Calculated properties

- Ag4SiGeS6 (space group Cm, monoclinic): r²SCAN mass density 4.623 g/cc, mean distance to the closest neighbouring atom 2.284 angstrom, unit-cell edge length a 7.107 angstrom, cell length b 11.62 angstrom, unit-cell parameter c 7.110 angstrom, lattice angle β of the conventional cell 117.5 deg
- AlBN2 (space group R3m, rhombohedral), under +1.5% shear between [1-100] and [0001]: HSE06 calculated lowest direct bandgap 5.188 eV
- SrLi2Al3 (space group P6/mmm, hexagonal): LDA lowest Γ-point phonon frequency excluding acoustic modes (imaginary reported as negative) 114.6 cm^-1
- MgBi2HfO6 (space group R3), +3% shear strain between [11-20] and [0001]: HSE06 (remark: doubtful: the k-points may have missed a band edge, or a crossing of bands) calculated band gap E_g 4.37 eV
- InGa4P5 (space group R3m, rhombohedral): r²SCAN+SOC volume per atom 21.3 Å³/atom
- LuAs2O4Cl (space group P4/mmm, tetragonal), in the LuSb2O4Cl lattice: r²SCAN calculated lowest direct bandgap 0.996 eV
- LaMn2Ge2 (space group Fmmm, orthorhombic): r²SCAN calculated band gap E_g 0.00 eV
- Lu2AlGaW2O12 (space group P-3): r²SCAN calculated lowest direct bandgap 3.978 eV
- V (space group Im-3m, cubic), relaxed from bcc: HSE06 calculated band gap E_g 0.00 eV [expt.: band gap = 0 eV (a metal, no gap)]
- Mg3HgO4 (space group Imm2, orthorhombic): PBEsol isotropic aggregate V_S 2.056 km s⁻¹, Debye temperature from elastic constants 298.3 K
- Mo2Ga (space group I4/mmm, tetragonal): PBEsol electronic DOS in a window of about ±0.2 eV centered on the Fermi energy 0.848 states/eV per atom, avg. Fermi velocity v_F 3.292 10⁵ m/s, G_Hill 94.23 GPa, modulus of elasticity (Hill average) 246.8 GPa, elastic stiffness constant C11 337.3 GPa, elastic stiffness constant C12 163.9 GPa
- SrIrZn (space group P-6m2, hexagonal): PET-OMat-S (machine-learned potential) elastic stiffness constant C44 24.58 GPa, Voigt-Reuss-Hill Poisson ratio ν_VRH 0.334, aggregate compressional wave velocity V_P 3.456 km s⁻¹, isotropic aggregate V_S 1.726 km s⁻¹, Debye temperature from elastic constants 201.3 K